DFT results

Calculations on the loss of one N atom from adsorbed N2O to the Ru(0001) surface, leaving NO* and N*, at a C2H5 precoverage of 4.9 per nm² (1.02 nm² cell) with r²SCAN+rVV10//rev-vdW-DF2 (remark: the same calculation in rev-vdW-DF2 missed its lab check on clean surfaces' barriers; the layer has a lower arrangement that the search missed; the layer rearranges into a higher form than its reference, and a lower one may exist; the search may have missed a lower arrangement of the layer; any barrier to entering the layer is left out) yield an Ea,app (from the gas-phase reactant) of -1.33 eV.
With r²SCAN+rVV10//rev-vdW-DF2, we obtain for the reaction Rh(C2H4)2(Cp)* → Rh(C2H4)(Cp)* + C2H4* on Rh(111) precovered with 7.6 CO per nm² (1.57 nm² cell) (remark: the same calculation in rev-vdW-DF2 missed its lab check on clean surfaces' barriers; any barrier to entering the layer is left out; the slab's lower magnetic state isn't used) an Ea,app (from the gas-phase reactant) of -0.35 eV.
Calculations on O2* dissociation to 2 O* on acac/Ir(111) at 3.1 acac/nm² (1.61 nm² cell, acac: acetylacetonate) with r²SCAN+rVV10//rev-vdW-DF2 (remark: the same calculation in rev-vdW-DF2 missed its lab check on clean surfaces' barriers; the layer has a lower arrangement that the search missed; counts from the reactant's rearranged layer; the search may have missed a lower arrangement of the layer; any barrier to entering the layer is left out) yield an Ea,app (from the gas-phase reactant) of -1.35 eV.
Calculations on N2H4* dissociation to NH2NH* and H* on the PhEt-covered Mo(321) surface (1.2 PhEt/nm²) (1.67 nm² cell, PhEt: ethylbenzene) with r²SCAN+rVV10//rev-vdW-DF2 (remark: the same calculation in rev-vdW-DF2 missed its lab check on clean surfaces' barriers; any barrier to entering the layer is left out) yield an Ea,app (from the gas-phase reactant) of -1.30 eV.
With optB88-vdW//rev-vdW-DF2, we obtain for the reaction Co(acac)2* → Co(CH3C(O)CHC(CH2)O)(acac)* + H* on Co/Si-terminated CoSi(100) precovered with 6.4 Cl per nm² (1.56 nm² cell, acac: acetylacetonate) (remark: the same calculation in rev-vdW-DF2 missed its lab check on clean surfaces' barriers; any barrier to entering the layer is left out) an Ea,app (from the gas-phase reactant) of 0.03 eV.
With RPBE//rev-vdW-DF2, we obtain for the reaction SiBrI3* → SiI3* + Br* on Si-terminated HfSi(210) (axes b < c < a) (remark: it probably has a faster way to split; a reactant or product has no intact minimum) an Ea,app (from the gas-phase reactant) of -1.22 eV.
Calculations on the reaction Ru(tmm)(CO)3* → Ru(CH2C(CH)CH2)(CO)3* + H* on Al/Ru-terminated RuAl(110) (tmm: trimethylenemethane) with RPBE//rev-vdW-DF2 yield an Ea,app (from the gas-phase reactant) of -0.49 eV.
Calculations on the reaction Si2Cl6* → 2 SiCl3* on Si-terminated CoSi2(111) precovered with 1.3 iPr-amd per nm² (1.49 nm² cell, iPr-amd: N,N'-diisopropylacetamidinate) with RPBE//rev-vdW-DF2 (remark: only an estimate, as no saddle converged) yield an Ea,app (from the gas-phase reactant) of 3.74 eV.
With optB88-vdW//rev-vdW-DF2, we obtain for the reaction Pt(CH3)2(CO)2* → Pt(CH3)2(CO)* + CO* on Si-terminated PtSi(011) (axes b < a < c) precovered with 2.5 H per nm² (1.58 nm² cell) (remark: the same calculation in rev-vdW-DF2 missed its lab check on clean surfaces' barriers; only an estimate, as no saddle converged) an Ea,app (from the gas-phase reactant) of -0.93 eV and a change in transition-state energy from the clean surface, with both energies relative to the gas of -0.11 eV.
With RPBE//rev-vdW-DF2, we obtain for the reaction Ni(tmeda)Cl2* → Ni(CH3N(CH2)CH2CH2N(CH3)CH3)Cl2* + H* on Al/Ni-terminated NiAl(110) precovered with 3.0 CH3CH(CH2)CH3 per nm² (1.64 nm² cell, tmeda: tetramethylethylenediamine) (remark: the barrier may be far too high, as the path may not begin at the reactant's lowest pose; the barrier may be too low, as DFT didn't follow the whole path; may be bound too weakly, as this method favours another spin) an Ea,app (from the gas-phase reactant) of 3.90 eV and a change in transition-state energy from the clean surface, with both energies relative to the gas of 2.29 eV.
Calculations on the cleavage of SiHCl3* into SiCl3* and H* on the (111) face of Ni/Si-terminated NiSi predosed with 1.9 Me-amd per square nanometre (1.54 nm² cell, Me-amd: N,N'-dimethylacetamidinate) with r²SCAN+rVV10//rev-vdW-DF2 (remark: the same calculation in rev-vdW-DF2 missed its lab check on clean surfaces' barriers; the layer rearranges into a higher form than its reference, and a lower one may exist; the search may have missed a lower arrangement of the layer; any barrier to entering the layer is left out) yield an Ea,app (from the gas-phase reactant) of 0.00 eV.
With rev-vdW-DF2, we obtain for the reaction SiH2I2* → SiHI2* + H* on Si-terminated MnP-type RhSi(011) (axes b < a < c) precovered with 10.1 F per nm² (1.58 nm² cell) (remark: this method missed its lab check on clean surfaces' barriers; the layer has a lower arrangement that the search missed; the barrier may be too high, as the path starts above the reactants' lowest state; the surface itself rearranges; counts from the reactant's rearranged layer; the top may be too high, as its layer is in a higher form than the reactant's; may include a further rebuilding of the surface) an Ea,app (from the gas-phase reactant) of 0.87 eV.